DFT results

According to PBEsol, YScTaNbO8 (P2) (remark: doubtful) has a hole effective mass m_h* harmonically averaged over directions of 2.362 mₑ.

At the PBEsol level, the (010) surface of Zr4CrN5 (Immm) (9.0 Å film) shows a γ_surf of 1.4 J/m².

At the HSE06 level, the chalcopyrite silver gallium ditelluride(110) surface (d_slab = 6.7 Å) shows an ionization energy of 5.8 eV.

At the r2SCAN+D3(BJ) level, a sheet of H2CdO2 (P-3m1) (2 layers) (remark: doubtful) shows a hole effective mass m_h* harmonically averaged over directions of 1.143 mₑ.

At the PBE level, the SrMn2As2(11-20) surface (P-3m1, trigonal) (d_slab = 4.0 Å) (remark: not the ground state) shows a WF of 3.4 eV.

According to r2SCAN, Mg4Ag3Au (Im-3m, cubic) has an electronic DOS in a window of about ±0.4 eV centered on the Fermi energy of 0.276 states/eV per atom and a MgAu–MgAg mixing energy (Pm-3m endmembers as reference) of -4.263 meV/atom.

According to SevenNet-l3i5 (machine-learned potential), HgZnS2O8 (Pm, monoclinic) has a formation energy from the elements of -1.2 eV atom⁻¹.

Experiment gives the (110) surface of GaAs (F-43m) an ionisation energy of 5.4 eV (single crystal, (110) face, cleaved surface, photoelectric yield spectra). According to r2SCAN, the gallium monoarsenide(110) surface (d_slab = 14.3 Å) has an ionization energy of 5.1 eV.

At the PBE+D3(BJ) level, an atomically thin sheet of ZnBi2Se4 (R-3m, rhombohedral) (2-layer) shows an ionization energy of 5.3 eV.

According to PET-OMAD-S (machine-learned potential), the neutral titanium vacancy (VTi) (next to 3 C and 3 N) in Ti3CN2 (P-3m1, trigonal) (24-site supercell, all Δμ = 0 relative to the elemental phases) has a defect formation energy of 5.9 eV.

According to SevenNet-l3i5+D3(BJ) (machine-learned potential), an atomically thin sheet of dithallium oxide (R-3m, rhombohedral) (4-layer) has an energy of cleavage of 0.4 J/m².

According to HSE06, the delafossite LaCuO2(11-20) surface (R-3m, rhombohedral) (d_slab = 7.6 Å) has an electron affinity χ of 1.3 eV.

At the PBEsol level, carbon substituting for arsenic (CAs) in a sheet of boron monoarsenide (substituted fraction x = 1/16) (remark: doubtful) shows a net spin magnetic moment per cell of 0.932 μ_B.

At the r2SCAN level, the (10-10) surface of CsCdBr3 (P63/mmc) (13.2 Å film) shows an ionization energy of 6.1 eV.

At the r2SCAN+rVV10 level, a (110) thin film of indium monoantimonide (thickness ~9 Å, As replacing the outermost Sb atoms) shows a calculated band gap of 0.9 eV.

According to PBEsol, WCo3 (Pmmm) has a mass density of 13.07 g/cm^3, a ⟨d_NN⟩ of 2.443 angstrom and an average nearest-neighbor distance around Co (CN = 8) of 2.484 angstrom.

At the rev-vdW-DF2 level, a sheet of SnF4 (I4/mmm) (3 layers) shows an ionization energy of 10.9 eV.

At the PBE level, tin substituting for gallium (SnGa) (site 2 of 2) in In5Ga3N8 (P-4, tetragonal) (substituted fraction x = 1/6) shows a lattice parameter a of 4.902 angstrom, a c of 9.710 angstrom, an average of the 4 shortest interatomic distances from the doping site of 2.107 angstrom and a ΔV/V (per-atom volumes) of 2.472 %.

At the PW91 level, the CSi3(11-20) surface (P3m1, trigonal) (d_slab = 5.1 Å) shows a WF of 5.2 eV.

At the PBE level, CsCl-type LaHg (Pm-3m, cubic) (remark: doubtful) shows an electronic DOS in a window of about ±0.4 eV centered on the Fermi energy of 1.155 states/eV per atom.

At the revPBE level, a (10-10) thin film of TiReSi (slab thickness of about 8 Å, indexed in the ordered cell, Re atoms nearest the surface replaced with W) shows a WF of 4.4 eV.

According to PBE, BaPb (Cmcm, orthorhombic) has an electronic DOS in a window of about ±0.2 eV centered on the Fermi energy of 0.422 states/eV per atom.

At the PBEsol level, InGaAlP3 (Cm, monoclinic) shows an average volume per atom of 22 A^3/atom.

At the PW91 level, the (100) surface of InGaAs2 (Pmn21) (8.3 Å film) shows an ionization energy of 5.0 eV.